First-principles data

According to r2SCAN+rVV10, Nb2NiS4Se2 (C2/m, #12) (absolute temperature 600 K) has a frequency below which heat is carried (50%) of 55 cm-1 and a frequency below which heat is carried (90%) of 138 cm-1.